Simulation summary

| Compound | Method | Remark | 0 K dissociation energy [eV] |
|---|---|---|---|
| the gas-phase dissociation TiCl(OH)2⁻ → Ti(OH)2 + Cl⁻ | ωB97M-V//ωB97X-D3(BJ) | not checked against measurements; a ground state's spin is unsure | 1.93 |
| dissociation of gaseous TaCl₂(OH)⁻ into TaCl₂⁻ and OH | ωB97M-V//ωB97X-D3(BJ) | not checked against measurements; a ground state's spin is unsure | 4.74 |
| gas-phase fragmentation of the BOCl⁻ anion to Cl⁻ and neutral BO | ωB97M-V//ωB97X-D3(BJ) | not checked against measurements | 1.79 |
| gas-phase dissociation Rh(OMe)3⁻ → Rh(OMe)2 + OCH3⁻ | ωB97M-V//ωB97X-D3(BJ) | not checked against measurements | 2.64 |